DFT results

When SrMgPt6O8 (Pm-3, #200) is calculated with DFT-LDA (remark: doubtful: it includes the strain energy of another functional's geometry), the ΔHf is -1.22 eV/atom. When Ni2GeSi (P21/m, #11) ((100) in-plane biaxial strain of +1.6%) is calculated with RPBE, the V/N is 13.5 Å3/atom. We ran GGA-PBE on KLiTa2O6 (R3, #146) and found that its calculated direct band gap is 2.833 eV. When Ti2PdZn (P4/mmm, #123) ((001) biaxial strain, ε∥ = -3%, ε⊥ = 0) is calculated with PET-OMAD-S (machine-learned potential) (remark: doubtful: it relaxed to a cell whose proportions differ from the given one's by over 8%; without LO-TO splitting), the ω_max(Γ) is 293 1/cm. We ran PET-MAD-S 1.6 (machine-learned potential) on HfZr2TiN4 (Imm2, #44) and found that its softest optical mode frequency at q = 0 (negative if unstable) is 154.8 1/cm. When HfTiB2 (Pmc21) is calculated with GGA-PBEsol, the average DOS within approximately ±0.2 eV of the Fermi level is 0.502 states/eV per atom. We ran GGA-PBEsol on TiSiC2 (P3m1, #156) and found that its calculated E_gap is 0.89 eV. When Ta2NbTe6 (Cm, #8) is calculated with PBE+D3(BJ), the average DOS within approximately ±0.2 eV of the Fermi level is 0.383 states/eV per atom.